r2SCAN+rVV10 run on Nb3Bi2Se6 (P6_3/mcm) finished: Bi-site Vzz = 64.8 ×10²¹ V/m², asymmetry parameter of the electric field gradient at Bi = 0.00, absolute value of the nuclear quadrupole coupling constant of bismuth = 661 MHz, highest ν_NQR(Bi) = 110 MHz, Nb-site Vzz = -5.61 ×10²¹ V/m², asymmetry parameter of the electric field gradient at Nb = 0.25
r2SCAN run on UK2GeO6 (P4_2/m) finished: r²SCAN bandgap excluding SOC = 2.55 eV
r2SCAN run on AlZnSr (Cmce) finished: mean Bader basin volume V_Bader of Sr = 20.6 Å³, mean Bader basin volume V_Bader of Zn = 28.7 Å³, mean Bader basin volume V_Bader of Al = 29.0 Å³
r2SCAN+rVV10 run on ZrSrSb2 (R-3m) finished: density of states at the Fermi level = 0.19 per eV per atom
r2SCAN run on CuGe2SiAs4 (Fmm2) finished: B0 = 61 GPa
r2SCAN+rVV10 run on NpSc2Tl2S6 (C2/m) finished: net magnetic moment μ = 0.00 μB/atom
r2SCAN+rVV10 run on Ba2SrPd (Immm) finished: 44 component of the elastic stiffness tensor in Voigt notation = 8.6 GPa, 55 component of the elastic stiffness tensor in Voigt notation = 5.9 GPa, 66 component of the elastic stiffness tensor in Voigt notation = 9.9 GPa
r2SCAN run on europium titanate (Pm-3m) finished: L* = 40, a* = 3, color parameter b* = -11, C* = 11
r2SCAN+rVV10 shifted to the HSE06 gap run on KRbSiTeS2 (C2/m) finished: photon energy at which the direct absorption coefficient reaches 1 μm⁻¹ = 3.29 eV, calculated energy difference ΔE (absorption onset minus band gap) = 0.23 eV, photon energy at which the direct absorption coefficient reaches 10 μm⁻¹ = 4.14 eV, absorption coefficient at 589 nm from direct transitions = 0.00 per μm, theoretical maximum power conversion efficiency of a 0.5 μm thick solar cell from direct absorption = 1.9 %
r2SCAN shifted to the HSE06 gap with spin–orbit coupling run on Ag2Bi2Al2S3Cl8 (P-62c) finished: ordinary index no at 589 nm (E ⊥ c) = 2.48, real part of the refractive index for E ∥ c at 589 nm = 2.14
r2SCAN run on Fe3Ni (P2/m) finished: density of states at the Fermi level = 0.59 per eV per atom
r2SCAN run on Ca3SiAs4 (Pnma) finished: effective mass of electrons = 1.50 m0
r2SCAN run on BeEu3O5 (Pnma) finished: density of states at the Fermi level = 1.23 per eV per atom
r2SCAN run on RbYSe2O8 (P-3) finished: electron occupation of the 2p subshell per oxygen atom = 4.9, occupied O 2p band centre relative to the VBM = -1.85 eV
r2SCAN with spin–orbit coupling run on full-Heusler TlNa2Sb finished: valence-band spin splitting = 0.00 meV, spin-splitting coefficient αVB = 0.00 eV Å, SOC-induced conduction-band spin splitting = 0.00 meV, spin-splitting coefficient αCB = 0.00 eV Å
r2SCAN run on Sc6BBi2 (Fm-3m) finished: mean Bader effective charge QB of Sc = 1.09 e, mean Bader effective charge QB of B = -2.52 e, mean Bader effective charge QB of Bi = -2.02 e
r2SCAN run on LaCuAl (P21/c) finished: nearest-neighbour bond length d(Cu–Al) = 2.47 angstrom, nearest-neighbour bond length d(La–Cu) = 2.88 angstrom
r2SCAN run on Pd15MnMg4 (P4/mmm) finished: electron occupation of the 3d subshell per manganese atom = 5.4, Mn 3d-band center vs. EF (occupied states) = -3.04 eV, electron occupation of the 4d subshell per palladium atom = 9.4, Pd 4d-band center vs. EF (occupied states) = -2.59 eV
r2SCAN run on Al3ZnAg6 (P2_1/m) finished: mean Bader basin volume V_Bader of Ag = 18.7 Å³, mean Bader basin volume V_Bader of Zn = 14.0 Å³, mean Bader basin volume V_Bader of Al = 12.2 Å³
r2SCAN run on NiCeSi (I4_1md) finished: density of states at the Fermi level = 1.29 per eV per atom
r2SCAN+rVV10 shifted to the HSE06 gap run on PaNI (R-3m) finished: ordinary index no at 589 nm (E ⊥ c) = 2.33, real part of the refractive index for E ∥ c at 589 nm = 2.50
r2SCAN+U run on MoGd2LiO6 (C2/m) finished: absolute value of the nuclear quadrupole coupling constant of gadolinium = 434 MHz, highest ν_NQR(Gd) = 224 MHz, Mo-site Vzz = -4.62 ×10²¹ V/m², asymmetry parameter of the electric field gradient at Mo = 0.80, absolute value of the nuclear quadrupole coupling constant of molybdenum = 2.46 MHz, highest ν_NQR(Mo) = 0.672 MHz
r2SCAN run on La4YSc (Cmmm) finished: density of states at the Fermi level = 1.14 per eV per atom
r2SCAN run on Ga2Ru2LaC (P4/mmm) finished: mean Bader effective charge QB of La = 1.48 e, mean Bader effective charge QB of Ru = -0.14 e, mean Bader effective charge QB of Ga = -0.10 e, mean Bader effective charge QB of C = -1.01 e